Crystal; Space group; Case; Functional; Remark; Result
AgCu2Zn3; P4/mmm; (110) surface, 8.0 Å film; r²SCAN; doubtful; electronic density of states near the Fermi level (within about 0.2 eV) 0.380 states/eV per atom
FePt3Ni4; Immm; (010) surface, 7.5 Å film; GGA-PBEsol; -; "electronic density of states near the Fermi level (within about 0.2 eV) 1.340 states/eV per atom; degree of spin polarisation around EF -52.26 %; maximum site-projected spin moment 3.232 Bohr magnetons"
Ba2SrAg; Pnma; (100) surface, 8.5 Å film; HSE; -; electronic density of states near the Fermi level (within about 0.2 eV) 1.025 states/eV per atom
Ta5Ru6Pt; Immm; (001) facet, 6.3 Å thick layer; optPBE-vdW; -; electronic density of states near the Fermi level (within about 0.2 eV) 0.889 states/eV per atom
AgAl3; Pmmn; (010) facet, 8.0 Å thick layer; WC; doubtful; electronic density of states near the Fermi level (within about 0.2 eV) 0.345 states/eV per atom
AuCuIn4; P4/mmm; (101) facet, 3.7 Å thick layer; EV93; -; electronic density of states near the Fermi level (within about 0.2 eV) 0.459 states/eV per atom
Fe2Zr2CSi2; C2/m; (100) facet, 4.0 Å thick layer; r²SCAN; -; electronic density of states near the Fermi level (within about 0.2 eV) 0.770 states/eV per atom
NpPd3; P6_3/mmc; (0001) facet, 21.3 Å thick layer; GGA-PBEsol; -; "electronic density of states near the Fermi level (within about 0.2 eV) 2.259 states/eV per atom; degree of spin polarisation around EF 90.93 %; maximum site-projected spin moment 3.445 Bohr magnetons"
Pd3S2; R32; -; r²SCAN; -; electronic density of states near the Fermi level (within about 0.2 eV) 0.362 states/eV per atom
Fe5Ga; Cmmm; (100) facet, 5.9 Å thick layer; HSE12; -; "electronic density of states near the Fermi level (within about 0.2 eV) 0.264 states/eV per atom; degree of spin polarisation around EF -9.44 %; maximum site-projected spin moment 3.302 Bohr magnetons"
GeSbTe3; R3m; sheet, 1 layer; HSE; doubtful; electronic density of states near the Fermi level (within about 0.2 eV) 0.358 states/eV per atom
WPt8; I4/mmm; (001) facet, 3.9 Å thick layer; GGA-PBEsol; -; electronic density of states near the Fermi level (within about 0.2 eV) 0.954 states/eV per atom
Sc2Rh6B; Fm-3m; (111) facet, 13.7 Å thick layer; HSEsol; -; electronic density of states near the Fermi level (within about 0.2 eV) 0.580 states/eV per atom
Nb8Rh; I4/mmm; (110) facet, 6.8 Å thick layer; TM; -; electronic density of states near the Fermi level (within about 0.2 eV) 1.182 states/eV per atom
AgAuCuSn; P21/m; -; r²SCAN; -; electronic density of states near the Fermi level (within about 0.2 eV) 0.279 states/eV per atom
Hf4VC5; I4/mmm; -; HSE; -; electronic density of states near the Fermi level (within about 0.2 eV) 0.207 states/eV per atom
Ta2Mo3S10; Cm; 2D sheet, 2 layers thick; r2SCAN+D3(BJ); -; electronic density of states near the Fermi level (within about 0.2 eV) 0.308 states/eV per atom
TaW2MoN4; P-6m2; (11-20) facet, 7.1 Å thick layer; AM05; -; electronic density of states near the Fermi level (within about 0.2 eV) 0.539 states/eV per atom
ZrNbGa; P4/nmm; (100) facet, 9.6 Å thick layer; GAM; -; electronic density of states near the Fermi level (within about 0.2 eV) 0.955 states/eV per atom
SnAsSe3; R3m; 2D sheet, 1-layer; HSE06+D3(BJ); -; electronic density of states near the Fermi level (within about 0.2 eV) 0.378 states/eV per atom
Ti3Se4; C2/m; (110) surface, 10.0 Å film; GGA-PBEsol; -; electronic density of states near the Fermi level (within about 0.2 eV) 0.811 states/eV per atom
Mg5In4Al; P4/mmm; -; GGA-PBEsol; -; electronic density of states near the Fermi level (within about 0.2 eV) 0.374 states/eV per atom
TaCuZn2; P4mm; (110) facet, 5.9 Å thick layer; GGA-PBEsol; -; electronic density of states near the Fermi level (within about 0.2 eV) 0.452 states/eV per atom
Co3AgCu2; P3m1; (11-20) facet, 5.1 Å thick layer; HSE; -; "electronic density of states near the Fermi level (within about 0.2 eV) 0.270 states/eV per atom; degree of spin polarisation around EF -0.95 %"
Nb (niobium metal); Fd-3m; (111) facet, 11.0 Å thick layer; WC; -; electronic density of states near the Fermi level (within about 0.2 eV) 0.882 states/eV per atom
MgSc2Hf; R-3m; -; DFT-LDA; -; "electronic density of states near the Fermi level (within about 0.2 eV) 1.440 states/eV per atom; average electron speed at the Fermi level 1.670 10⁵ m/s"
ScCo2BSi; I4mm; (100) facet, 3.6 Å thick layer; vdW-DF2; -; electronic density of states near the Fermi level (within about 0.2 eV) 0.564 states/eV per atom
TaNbSn; I4mm; -; r²SCAN; -; "electronic density of states near the Fermi level (within about 0.2 eV) 0.419 states/eV per atom; average electron speed at the Fermi level 4.826 10⁵ m/s"
CoAu3Al6; P3m1; (11-20) surface, 8.5 Å film; DFT-LDA; -; electronic density of states near the Fermi level (within about 0.2 eV) 0.325 states/eV per atom
Hf4RuZn3; P4/mmm; -; r²SCAN; -; electronic density of states near the Fermi level (within about 0.2 eV) 0.319 states/eV per atom
CaMnRuSi2; I-4m2; -; HSE; -; "electronic density of states near the Fermi level (within about 0.2 eV) 0.300 states/eV per atom; degree of spin polarisation around EF -14.82 %; maximum site-projected spin moment 3.689 Bohr magnetons"
Ti2Sn; I4/mmm; (001) facet, 4.5 Å thick layer; GGA-PBEsol; -; electronic density of states near the Fermi level (within about 0.2 eV) 1.923 states/eV per atom